Simulation summary

[HISS] α-quartz silica, selenium at the oxygen position, total magnetic moment 2 μB for q = +2 and 1 μB for q = +1, metastable configuration at q = +2: mass-weighted displacement ΔQ between charge states +2 and +1 = 8.96 amu^½ Å, maximum ionic displacement between the +2 and +1 charge states = 1.15 angstrom
[r2SCAN meta-GGA] (32-52) twin boundary in hcp Zr (remark: not checked against measurements; r2SCAN puts another bulk phase lower; a lower structure may exist; may depend on the cell's size): reversible work of separation into plain, relaxed crystal faces = 3.02 J m-2
[B2GP-PLYP-D3(BJ)//ωB97X-D3(BJ)] gas-phase dissociative ionization e⁻ + Mn(MeCp)(CO) → Mn(CO) + MeCp⁺ + 2 e⁻ (remark: not checked against measurements; spin-contaminated; a ground state's spin is unsure; a ligand is only loosely held, with no true bond): E_th (thermochemical, 0 K) = 10.46 eV
[ωB97M-V//ωB97X-D3(BJ)] gas-phase dissociation ZnMe2(PH3)⁺ → ZnMe(PH3) + CH3⁺ (remark: not checked against measurements): dissociation energy at 0 K = 4.89 eV
[ωB97M-V/SMD//B3LYP-D4 with no outer waters] Zn(C2H6O2)(H2O)4²⁺ (aq), octahedral, singlet, ligand bound by 2 alcohol OH, protonated at coordinated alcohol O ×2; ligand, in any protonation state: ethylene glycol: E_HOMO = -11.343 eV, LUMO energy level (E_LUMO, potentially a diffuse state) = 0.324 eV, continuum solvation free energy ΔG_solv = -865.2 kJ/mol, molecular dipole moment referenced to the center of mass = 5.24 D
[HSE06 on r2SCAN geometries] amorphous In-Ga-Zn oxide (In:Ga:Zn = 2:1:3), O atom (bonded to 1 In and 3 Zn; 2.88 Å from the defect) at an O vacancy (charge +2; the missing O was bonded to 2 In and 1 Zn; nearest metals Zn at 2.1 Å, In at 2.2 Å, In at 2.3 Å, In at 3.3 Å and Zn at 3.5 Å) (remark: such values missed their lab check; a learned potential made the glass; the sign means little, as η is near 1): ¹⁷O quadrupolar coupling constant C_Q = -2.42 MHz
[r2SCAN+rVV10] atomic O adsorbed on 4H-SiC(000-1), with one H on each top C atom, adsorbate density 1.02 nm^-2 (remark: at best metastable, as a reacted form is lower in r2SCAN+rVV10; a bond of the surface opens): total Bader charge summed over the adsorbate atoms, net of nuclear charge = -1.41 e, adsorption-induced vacuum level shift = 0.29 eV, absolute value of the Hirshfeld magnetic moment on the adsorbate = 0.00 Bohr magnetons
[transition-state theory on rev-vdW-DF2//r2SCAN+rVV10] a-HfO2 slab with 6.7 surface OH per nm², reaction Hf(NMe2)4 → HfC8H24N4(H)* (in which the surface's O-H bond parts, with what it took from the surface in brackets; Hf(NMe2)4 = tetrakis(dimethylamido)hafnium) at a full inhibitor layer of (dimethylamino)trimethylsilane (bound by SiMe3(NMe2) + H* → SiC3H9* + C2H7N; 2.5 per nm²), surface cell area 1.19 nm², p = 10 Pa (remark: not checked against measurements; one patch of a glass that a learned potential made; with estimated vibrations): E_a(from adsorbed state, 250 °C) in the Arrhenius rate law = 0.37 eV, log k (base 10, k in s⁻¹) for the surface reaction from the adsorbed state at 250 °C = 7.3, log10 of the site-normalized forward reaction rate in s⁻¹ at 250 °C, treating the reaction as irreversible = -4.0
[LAK on r2SCAN geometries] a-In–Ga–Zn–O with cation ratio In:Ga:Zn = 3:1:2, In atom (bonded to 5 O at 2.11 to 2.28 Å), quenched, defect-free, sample ID 4 (remark: such values missed their lab check, which had only other elements; a learned potential made the glass): nuclear quadrupole interaction constant C_Q(¹¹⁵In) = 95 MHz
[HSE06-D3//r2SCAN+rVV10] Me2AlCl on Cl-terminated Si(111) (one Cl per top-layer Si atom), 0.87 intact molecules per nm² (remark: not checked against measurements): E_ads (vs. ½ [AlMe2Cl]2) = 0.28 eV
[r2SCAN on HSE06 geometries] bixbyite indium oxide, magnesium at the indium position, charge +1, spin 1, on the In site with 6 O at a mean 2.19 Å, about C1 symmetry, nucleus: In with 6 O at 2.12 to 2.32 Å, 4.28 Å from the atom with the most spin (remark: a lower, rearranged state exists; the isotropic part lacks core polarization): isotropic hyperfine coupling constant a_iso for ¹¹⁵In = -73.8 MHz, axial hyperfine parameter b for indium-115 (with A∥ = a + 2b) = 1.96 MHz
[r2SCAN with HSE06 band edges] ferroelectric LiTaO3 in R3c, Ga on Ta's site (remark: the carriers may be the host's own; a charge may not be stable; the host's gap is unsure; the carriers probably lie mostly on the host's atoms): charge-state transition level (4+/3+) referenced to the VBM = 0.32 eV, charge-state transition level (4+/3+) under the CBM = 5.12 eV
[rev-vdW-DF2] amorphous Si3N4 with 4.3 F and 4.3 NH per nm², band of the Si-F stretch of F bonded to Si (the lower in wavenumber of 2 such; 4 modes per cell), 1.2 nm² cell (remark: such values missed their lab check in r2SCAN+rVV10; one small patch, and a learned potential made the glass; less sure, as it couples to atoms that were held): intensity-weighted harmonic frequency ΣI_iω_i/ΣI_i = 834 1/cm
[r2SCAN + T-matrix and Boltzmann transport] monoclinic gallium oxide, phosphorus at the oxygen position, P off-center from the threefold O site adjoining two tetrahedrally coordinated Ga, charge state -1, at 1×10²⁰ defects cm⁻³, excluding scattering by free carriers (remark: this method missed its lab check on dopants that give free carriers; the longest shear waves are probably too slow): mean inverse phonon lifetime at 1 THz from the defect mass difference alone = 0.0035 ns⁻¹
[r2SCAN+rVV10] SiO2 glass with six Si atoms per OH group (represented by Si36O75H6), reaction Si-O + H2 → Si-H + H-O of one molecule with one Si-O bond, local environment of one typical 1.62 Å bond before the molecule approaches: 4 O around the attacked Si, 2 Si around the departing O, with a 131° bond angle at the latter (remark: the glass is a bond-switching model): partial charge of the attacked silicon from Bader analysis = 3.27 e, q_Bader(leaving O) = -1.63 e
[HSE06 hybrid DFT] a regular Si-Si bond with added H near the interface of nitrided SiO2 on Si(001), 1.2 Å into the Si from interface 1 (remark: one site in one model; the defect moves or rebonds away from this site): spin-only total magnetic moment of the supercell, charge state 0 = 1 Bohr magnetons, shortest bond distance from the H atom, to a neighbouring Si, charge state 0 = 1.494 angstrom, IAO charge of the H atom, charge state 0 = -0.15 e, highest Hirshfeld atomic spin density, on Si, q = 0 = 0.52 Bohr magnetons